Simulation summary

Calculations on the neutral point defect V_Mo (site 2 of 4) in ordered W0.375Mo0.625 [#47] (32-site supercell) with PBE yield an average nearest-neighbor outward relaxation at the defect site of -0.023 angstrom and a maximum host-atom displacement Δr_max of 0.031 angstrom.
Calculations on a neutral Mo vacancy in gamma-MoC [P-6m2] (36-atom cell) with PBE yield an average nearest-neighbor outward relaxation at the defect site of 0.108 angstrom and a maximum host-atom displacement Δr_max of 0.130 angstrom.
Calculations on a neutral W-on-Ta antisite in TaWN2 [Imm2] (32-atom cell) with PBE yield an average nearest-neighbor outward relaxation at the defect site of -0.001 angstrom and a maximum host-atom displacement Δr_max of 0.022 angstrom.
With PBE, we obtain for a neutral Pb vacancy in MgPb2S2Se [C2/m] (30-atom cell) an average nearest-neighbor outward relaxation at the defect site of 0.084 angstrom and a maximum host-atom displacement Δr_max of 0.198 angstrom.
Calculations on the neutral point defect V_S (site 1 of 4) in ordered W0.25Mo0.75S2 [#25] (24-site supercell) with PBE+D3(BJ) yield an average nearest-neighbor outward relaxation at the defect site of -0.026 angstrom and a maximum host-atom displacement Δr_max of 0.039 angstrom.
Calculations on the neutral point defect V_O (4-fold site) in ordered Sn0.5Si0.5O2 [#65] (24-site supercell) with r²SCAN yield an average nearest-neighbor outward relaxation at the defect site of -0.207 angstrom and a maximum host-atom displacement Δr_max of 0.810 angstrom.
With PBE, we obtain for a neutral P vacancy (next to 3 Al and 1 Ga) in GaAlP2 [P3m1] (36-atom cell) an average nearest-neighbor outward relaxation at the defect site of -0.166 angstrom and a maximum host-atom displacement Δr_max of 0.198 angstrom.
With PBEsol, we obtain for a neutral Al-on-Sb antisite in In2AlSbAs2 [P3m1] (24-atom cell) an average nearest-neighbor outward relaxation at the defect site of -0.105 angstrom and a maximum host-atom displacement Δr_max of 0.166 angstrom.
Calculations on a neutral Si vacancy in Co2SiO4 [Fd-3m] (28-atom cell) with PBE yield an average nearest-neighbor outward relaxation at the defect site of 0.445 angstrom and a maximum host-atom displacement Δr_max of 0.447 angstrom.
Calculations on the neutral point defect Se_Cd in zinc blende CdSe [#216] (32-site supercell) with PBE yield an average nearest-neighbor outward relaxation at the defect site of 0.051 angstrom and a maximum host-atom displacement Δr_max of 0.137 angstrom.
Calculations on the neutral point defect In_Ga in ordered In0.75Ga0.25N [#6] (32-site supercell) with PBE yield an average nearest-neighbor outward relaxation at the defect site of 0.160 angstrom and a maximum host-atom displacement Δr_max of 0.169 angstrom.
Calculations on the neutral point defect Sr_Ba in NbZrSrBaO6 [#216] (40-site supercell) with PBEsol yield an average nearest-neighbor outward relaxation at the defect site of -0.029 angstrom and a maximum host-atom displacement Δr_max of 0.029 angstrom.
With PBE, we obtain for the neutral point defect V_Mn in pyrochlore Mn2In2O7 (44-site supercell) an average nearest-neighbor outward relaxation at the defect site of 0.327 angstrom and a maximum host-atom displacement Δr_max of 0.570 angstrom.
With r²SCAN, we obtain for the neutral point defect V_O (site 1 of 2) in SiO2 [#198] (24-site supercell) an average nearest-neighbor outward relaxation at the defect site of -0.253 angstrom.
With PBE, we obtain for the neutral point defect V_As in In3Sb2As [#4] (24-site supercell) an average nearest-neighbor outward relaxation at the defect site of -0.033 angstrom and a maximum host-atom displacement Δr_max of 0.691 angstrom.
Calculations on a neutral Pa vacancy in PaBr4 [I41/amd] (30-atom cell) with PBEsol yield an average nearest-neighbor outward relaxation at the defect site of 0.227 angstrom and a maximum host-atom displacement Δr_max of 0.738 angstrom.